Computed values

Within r2SCAN+rVV10, CH on S's site in free-standing monolayer 1T-ZrS2 (remark: one charge is never the lowest in HSE06 (negative U); such values missed their lab check) is found to have a (+/0) charge transition level above the VBM of 0.86 eV, a (+/0) charge transition level below the CBM of 0.68 eV, a (+1/0) transition level referenced to vacuum of -5.94 eV, a (0/−) charge transition level above the VBM of 0.28 eV, a (0/−) charge transition level below the CBM of 1.26 eV and a (0/-1) transition level referenced to vacuum of -6.52 eV.
Within RPBE on r2SCAN geometries, vacancy-mediated Mo diffusion in Hf in P63/mmc, #194 (on Hf's site, paired with a vacancy of Hf) (remark: the same calculation in r2SCAN missed its lab check on differences between solutes) is found to have a Q with thermal equilibrium vacancies of 2.73 eV and an Ea for diffusion at constant cv of 0.49 eV.
Within RPBE ΔSCF on r2SCAN+rVV10 geometries, a surface Ta atom (bonded to 10 Ta, and to Si of the adsorbate; level with the adsorbate-free surface's top heavy atom) beside the adsorbed product of the step SiH2Cl2 → SiH2Cl* + Cl* on clean Ta(110) surface (coverage 0.81 per nm²) (remark: its lab check passed, but had no case like this; the product may have lower forms) is found to have a Ta 4f7/2 core-level binding energy (CLBE, Fermi-level reference, aligned to one measured peak) of 21.84 eV and a Ta 4f7/2 binding energy shift relative to the substrate peak of 0.27 eV.
The reaction Si-CH3 + HBr → Si-Br + CH4 of one molecule with one Si-CH3 bond in amorphous organosilicate dielectric (SiCOH) averaging 0.33 methyl groups per silicon atom (simulated as Si30C10O55H30) (at one 1.83 Å bond picked for a low transition state, with the attacked Si bonded to 3 O and 1 C, and the leaving C to 3 H and 1 Si at angles of 110°, 110° and 112° to the bond) was studied in r2SCAN+rVV10 (remark: the glass is a bond-switching model), where its ZPE(pre-reaction complex) − ZPE(free molecule) − ZPE(empty glass) equals 0.05 eV, its zero-point energy (ZPE) contribution to the transition state energy, referenced to the isolated molecule and the empty glass equals 0.07 eV and its reaction zero-point correction ΔZPE (vs. free gas and empty glass, by-product outgassed) equals 0.08 eV.
Within HSE06 on r2SCAN+rVV10 geometries, a free-standing (001) film of 2 cation layers cut from α-PbO2-type (Pbcn) TiO2 (indexed on a 4.5 × 5.5 × 4.9 Å cell, bare) (remark: not checked against measurements; the film left that phase as it relaxed, and what it became depends on the search; these methods wrongly put other TiO2 phases below rutile) is found to have an excess energy over the rutile-type (P42/mnm) bulk crystal of 606.3 meV per cation.
An ordered substitutional alloy with Bi occupying 1/16 of the Ge sites in Ge in Fd-3m, #227 (neutral Ge15Bi cell of symmetry F-43m, in tension along [111], other stresses relaxed) was studied in r2SCAN (remark: the structure may change to another form before the highest stress), where its min. Ge-Ge distance at max. stress (neighbors defined at zero strain) equals 2.48 angstrom, its maximum Ge-Ge distance at maximum stress among pairs that are neighbors at zero strain equals 3.04 angstrom, its smallest germanium–bismuth separation at maximum stress between atoms that were neighbours at zero strain equals 2.75 angstrom and its maximum Ge–Bi bond length at peak stress (bonds as defined in the unstrained crystal) equals 3.09 angstrom.
Within r2SCAN, a W atom occupying an Al lattice site in alpha-Al2O3 (net spin 1 μB at charge -2 and 0 μB at charge -3) (remark: one charge is never the lowest (negative U); one vibration describes it poorly; a lower state was found; such barriers missed their lab check, and real ones can be far lower) is found to have an electron capture barrier Eb (classical, CCD, initial charge state q = -2) of 0.36 eV and a Marcus barrier for electron capture in charge state -2 of 0.22 eV.
Within ωB97M-V/C-PCM//B3LYP-D4, the breaking of the silicon-silicon bond in Si(SiH3)F2-SiH3 (a molecular model of silicon) by the OH⁻ ion in water (no further explicit waters, etchant at 1 mol/L, associative path) (remark: this method missed its lab check; with so few waters the separated reactants lie too high, so the etchant seems too reactive) is found to have a relative Gibbs energy of the pre-reactive complex (25 °C, separated reactants as zero) of 19.7 kJ mol⁻¹, a G(first intermediate, adduct) − G(separated reactants) at 25 °C of -142.0 kJ mol⁻¹, a ΔG(separated reactants → TS2) for Si–Si bond cleavage at 25 °C of -110.8 kJ mol⁻¹, a Gibbs energy of the 2nd intermediate with respect to the infinitely separated reactants at 25 °C (bond ruptured, new group attached to the centre) of -122.9 kJ mol⁻¹ and a ΔG of the product complex vs. separated reactants (25 °C) of -208.6 kJ mol⁻¹.
Ag in an interstitial position in B4C in Cm, #8 (with the pure elements as reservoirs) was studied in HSE06 (remark: a lower state may be missing; the guest may have taken a host atom's site; not checked against measurements), where its defect formation energy of the -2 charge state for EF at the valence band edge equals 14.26 eV and its defect formation energy of the -3 charge state for EF at the valence band edge equals 17.46 eV.
Within r2SCAN with semicore states, a Ga atom (bonded to 4 O at 1.82 to 1.91 Å) in Ga2O3 in the amorphous state (defect-free, quenched sample 8) (remark: such values missed their lab check; a learned potential made the glass) is found to have a ⁷¹Ga C_Q of 27.4 MHz.
Within HSE06 on r2SCAN geometries, an O atom (bonded to 1 Ga and 3 Zn; 2.40 Å from the defect) at two interstitial H from a split H2 (charge 0; as one H on metal and a hydroxyl; the metals nearest to either H are Zn at 1.7 Å, Zn at 1.8 Å, Ga at 2.3 Å, Zn at 2.5 Å and In at 2.7 Å) in amorphous In-Ga-Zn oxide (In:Ga:Zn = 1:3:6) (remark: such values missed their lab check; a learned potential made the glass) is found to have a C_Q (e²qQ/h) of ¹⁷O of -3.25 MHz.
Within r2SCAN, a Zn atom (with a share of the trapped electrons; neighbours O at 1.95, 1.96 and 2.50 Å; nearest metal Ga at 2.34 Å; 2.27 Å from the defect) at interstitial H (charge -1; as a hydroxyl; nearest metals Zn at 2.2 Å, Zn at 2.3 Å, Zn at 2.4 Å, Zn at 2.5 Å and Zn at 2.8 Å) in amorphous Ga-Zn mixed oxide with a molar Ga-to-Zn ratio of 1:1 (remark: not checked against measurements; a learned potential made the glass; metals trap two of the electrons; includes a lasting rearrangement of the glass; without the cell's charged background, about 0.2 eV higher per unit of positive charge; with the core hole its sign may differ) is found to have an initial-state ΔBE(Zn 1s) vs. the Zn mean in the defect-free film of 0.87 eV and a change in the atom's initial-state Zn 1s binding energy on introducing the defect of 0.84 eV.
An Al atom occupying a Si lattice site complexed with an Al atom occupying a Si lattice site in Si2N2O in Cmc21, #36 (in its lowest form at each charge) was studied in HSE06 (remark: the supercell may bias an open shell's anisotropy; not checked against measurements), where its strain derivative of the defect formation energy, dE_f/dε, for biaxial tension in the (001) plane, q = -1, EF at the VBM equals -212 meV/% and its slope of defect formation energy vs. tensile strain, uniaxial stress along [100], charge -1, Fermi level at the valence band edge equals -117 meV/%.
Within r2SCAN with semicore states, a Ga atom (bonded to 4 O at 1.81 to 1.88 Å) (the 2nd highest in coupling of 4 such) in amorphous Ga-Zn mixed oxide with a molar Ga-to-Zn ratio of 5:1 (defect-free, quenched sample 6) (remark: such values missed their lab check; a learned potential made the glass) is found to have a ⁷¹Ga C_Q of 15.7 MHz.
Within r2SCAN+rVV10//rev-vdW-DF2, the reaction Si2Cl6* → 2 SiCl3* on Co/Si-terminated CoSi(100) precovered with 20.5 Co per nm² (1.17 nm² cell) (remark: the same calculation in rev-vdW-DF2 missed its lab check on clean surfaces' barriers; the energy of spin polarization is rev-vdW-DF2's; the path may rise further; only an estimate, as no saddle converged; the slab's lower magnetic state isn't used; further bonds break past the saddle; the top lies below the separated reactants or products) is found to have an ETS relative to the gas-phase reactant of -1.45 eV.
Within HSE06//r2SCAN+rVV10, the reaction HBr(g) → HBr(surface, split or whole) on initially bare m-ZrO2(-111) after adsorption of 10.5 HBr/nm² (1.33 nm² cell) (remark: not checked against measurements; a rebuilt layer, which a real surface needn't reach) is found to have an average ΔE of reaction over the coverage range from zero to the present coverage of -0.69 eV and a mean energy of reaction for raising the coverage from 6.8 per nm² to this value of 0.11 eV.
An O atom (bonded to 3 In; 1.60 Å from the defect) at interstitial H (charge -1; as a hydroxyl; nearest metals Zn at 2.3 Å, In at 2.4 Å, In at 2.5 Å, In at 3.0 Å and In at 3.2 Å) in a-InGaZnO (In:Ga:Zn = 3:1:1) was studied in LAK on r2SCAN geometries (remark: such values missed their lab check; a learned potential made the glass; it may ionize in a larger cell; metals trap two of the electrons, and in HSE06 such forms are almost never as stable as charge +1), where its C_Q (e²qQ/h) of ¹⁷O equals 4.14 MHz.
Within r2SCAN ΔSCF, Mo on W's site next to interstitial H in 2H-WSe2 in P63/mmc (2H polytype, at the measured lattice, charge +1, atom: W with 1 H at 1.91 Å and 6 Se at 2.52 to 2.55 Å, 1.9 Å from the defect) (remark: such values missed their lab check, which had only other elements) is found to have a W 4f XPS chemical shift relative to the defect-free host of 0.73 eV, a W 4f initial-state CLS vs. defect-free bulk of 0.70 eV and a screening contribution to the W 4f binding-energy shift with respect to the pristine crystal of 0.03 eV.
Within r2SCAN+rVV10 on r2SCAN geometries, an interstitial Fe in organosilicate glass (SiCOH) with a methyl-to-Si ratio of 1 (charge +1, mean over cells) (remark: not checked against measurements; the glass is a bond-switching model) is found to have a migration barrier over 10 Å from the lowest-energy site of 0.99 eV.
A top Ga atom (originally bonded to 3 N and 2 Cl) carrying 2 CH3 (the surface has 2 Cl fewer) on GaN(0001), with three Cl for every four top Ga atoms (1.05 nm² cell) was studied in r2SCAN+rVV10 (remark: a state may be metastable; the polar slab has an unscreened field), where its QTAIM charge of the Ga atom equals 1.37 e, its total ligand charge by Bader partitioning equals -0.67 e, its outward displacement of the Ga atom equals 3.22 angstrom, its shortest Ga-surface bond distance, d_min equals 2.44 angstrom and its Nb(Ga–surface), remaining equals 2.
The reaction As-Se + NH3 → As-NH2 + H-Se of one molecule with one As-Se bond in As2Se3 in the amorphous state (at one 2.42 Å bond picked as typical, with the attacked As bonded to 3 Se, and the leaving Se to 2 As at an angle of 100° to the bond) was studied in transition-state theory on r2SCAN+rVV10 (remark: not checked against measurements; a learned potential made the glass; no tunnelling or back reaction), where its base-10 logarithm of the ZPE-inclusive rate prefactor in s⁻¹ at 25 °C equals 14.7, its base-10 logarithm of the unimolecular rate constant in s⁻¹ for reaction of the pre-reactive complex at 400 °C equals 4.6, its log10 of the reaction rate per bond in s⁻¹ at 400 °C, in equilibrium with the gas at 1 bar equals -5.4, its base-10 logarithm of the ZPE-inclusive rate prefactor in s⁻¹ at 400 °C equals 13.2, its base-10 logarithm of the unimolecular rate constant in s⁻¹ for reaction of the pre-reactive complex at 900 °C equals 7.8 and its log10 of the reaction rate per bond in s⁻¹ at 900 °C, in equilibrium with the gas at 1 bar equals -0.8.
Within RPBE on r2SCAN+rVV10 geometries, a wurtzite AlN(0001) film sandwiched between two Pt(111) electrodes under short-circuit boundary conditions (8 cation planes thick, fcc Pt strained to fit the film, abrupt single-domain model, with 1/3 N removed for each outermost cation at its top interface) (remark: not checked against measurements; an electrode reconstructed) is found to have a Δ[(φn,top + φn,bottom)/2] between polarization states (up − down) of -0.68 eV and an excess energy of the P↑ state over the P↓ state of 0.91 J/m^2.
Within HSE06 ΔSCF on r2SCAN+rVV10 geometries, an F atom (bonded to 2 La of the surface) of reacted ClF3 (split into ClF (on La) and 2 × F (on La)) on bare hexagonal La2O3(0001) surface (coverage 0.83 per nm²) (remark: not checked against measurements; other products may be lower; a little less sure, as it converged slowly) is found to have a F 1s chemical shift referenced to gas-phase ClF3, mean of 3 F bonded to Cl of -4.63 eV.
Within PBEsol on rescaled r2SCAN geometries, I bound to the Os vacancy in OsAl in Pm-3m, #221 (remark: not checked against measurements; the lowest interstitial has a host atom off its site, which may take a high barrier to reach; the small cell strains the interstitial, raising its energy) is found to have a common logarithm of the vacancy content per matrix atom that puts half of the I in I–vacancy complexes at 100 °C of -98.3, a common logarithm of the vacancy content per matrix atom that puts half of the I in I–vacancy complexes at 400 °C of -54.4 and a common logarithm of the vacancy content per matrix atom that puts half of the I in I–vacancy complexes at 800 °C of -34.1.